Task: estimate the r²SCAN result for the (013) surface of ruthenarsenite (RuAs).
Answer: γ_surf 1.17 J/m^2

Q: What does r2SCAN+rVV10 give for the (10-12) surface of Sr3(BO3)As (P63/mmc) (remark: may be polar)?
A: The γ_surf is 1.46 J/m^2.

Q: What does r²SCAN give for the Ta2Fe3Ge (0001) surface (R-3m, #166)?
A: The γ_surf is 2.61 J/m^2.

Task: estimate the r²SCAN result for the Mn3Si2Se6 (10-12) surface (P-31c, #163).
Answer: γ_surf 0.42 J/m^2

Q: What does r²SCAN give for the Y6Te2S (10-4) surface (P21/c, #14)?
A: The γ_surf is 0.83 J/m^2.

Task: estimate the r²SCAN result for the Ag2S (102) surface (P212121, #19).
Answer: γ_surf 0.38 J/m^2

Task: estimate the r2SCAN+rVV10 result for the Zr2Si (321) surface (I4/mcm, #140).
Answer: γ_surf 2.45 J/m^2

Q: What does r2SCAN+U give for the Y3CuO6 (1-10) surface (P-1, #2)?
A: The γ_surf is 0.96 J/m^2.